Simulation summary

| Crystal | Symmetry | Case | Theory | Mean atomic volume [Å3/atom] |
|---|---|---|---|---|
| Ga4AlAs2Sb3 | Imm2 | - | r²SCAN | 26.4 |
| Pb5ZnS2Te4 | Cm | - | PET-OMat-S (machine-learned potential) | 34.1 |
| NiAgCu5 | R3m | -1% biaxial strain in the (0001) plane | r²SCAN | 12.1 |
| Mo13 Nb3 | Amm2 | - | MACE-MPA-0 (machine-learned potential) | 16.1 |